ωB97M-V//ωB97X-D3(BJ) predicts that gaseous XeF4 (name: xenon tetrafluoride) has a cation relaxation energy (E_relaxed − E_neutral geometry) of -0.69 eV and a ΔE_relax (anion, neutral geometry → anion geometry) of -2.00 eV.
ωB97M-V//ωB97X-D3(BJ) predicts that gaseous Mo(CO)6 (name: hexacarbonylmolybdenum) has a cation relaxation energy (E_relaxed − E_neutral geometry) of -0.36 eV.
ωB97M-V//ωB97X-D3(BJ) gives gaseous PbH2 (name: lead dihydride) an E_cation(relaxed, weakly bound fragments) − E_cation(neutral geometry) of -1.81 eV and a ΔE_relax (anion, neutral geometry → anion geometry) of -0.01 eV.
ωB97M-V//ωB97X-D3(BJ) gives gaseous SiH2(thf) (name: dihydrido(tetrahydrofuran)silicon) a cation relaxation energy (E_relaxed − E_neutral geometry) of -0.77 eV.
ωB97M-V//ωB97X-D3(BJ) predicts that gaseous NiOCl (name: chlorooxonickel) (remark: spin-contaminated; lacks the spin-orbit correction) has an energy of the optimised, rearranged cation relative to the vertically ionised molecule of -0.91 eV.
ωB97M-V//ωB97X-D3(BJ) gives gaseous GeCl3(OMe) (name: trichloro(methoxy)germane) a cation relaxation energy (E_relaxed − E_neutral geometry) of -0.78 eV and a ΔE_relax (anion, neutral geometry → anion geometry) of -1.50 eV.
ωB97M-V//ωB97X-D3(BJ) predicts that gaseous GeMe3(OSiMe3) (name: trimethyl(trimethylsiloxy)germane) has a cation relaxation energy (E_relaxed − E_neutral geometry) of -0.64 eV.
ωB97M-V//ωB97X-D3(BJ) gives gaseous TaCl2(OEt) (name: dichloro(ethoxo)tantalum) (remark: spin-contaminated) a cation relaxation energy (E_relaxed − E_neutral geometry) of -0.14 eV and a ΔE_relax (anion, neutral geometry → anion geometry) of -0.22 eV.
ωB97M-V//ωB97X-D3(BJ) gives gaseous LuF3 (name: lutetium trifluoride) a cation relaxation energy (E_relaxed − E_neutral geometry) of -1.08 eV and a ΔE_relax (anion, neutral geometry → anion geometry) of -0.25 eV.
ωB97M-V//ωB97X-D3(BJ) predicts that gaseous SnO(OH) (name: hydroxooxotin) has an energy of the optimised, rearranged cation relative to the vertically ionised molecule of -1.54 eV and a ΔE_relax (anion, neutral geometry → anion geometry) of -0.33 eV.
ωB97M-V//ωB97X-D3(BJ) gives gaseous GaMe3 (name: trimethylgallium (TMGa)) a cation relaxation energy (E_relaxed − E_neutral geometry) of -1.00 eV.
ωB97M-V//ωB97X-D3(BJ) predicts that gaseous CrO (name: chromium monoxide) has a cation relaxation energy (E_relaxed − E_neutral geometry) of -0.03 eV.
ωB97M-V//ωB97X-D3(BJ) predicts that gaseous GeCl (name: chlorogermylidyne radical) has a cation relaxation energy (E_relaxed − E_neutral geometry) of -0.12 eV and a ΔE_relax (anion, neutral geometry → anion geometry) of -0.17 eV.
ωB97M-V//ωB97X-D3(BJ) gives gaseous RuClBr3 (name: tribromochlororuthenium) a cation relaxation energy (E_relaxed − E_neutral geometry) of -0.05 eV.
ωB97M-V//ωB97X-D3(BJ) predicts that gaseous Ga(OAc) (name: (acetato)gallium) has a cation relaxation energy (E_relaxed − E_neutral geometry) of -0.29 eV.
ωB97M-V//ωB97X-D3(BJ) gives gaseous SiMe (name: methylsilicon) a cation relaxation energy (E_relaxed − E_neutral geometry) of -0.09 eV and a ΔE_relax (anion, neutral geometry → anion geometry) of -0.08 eV.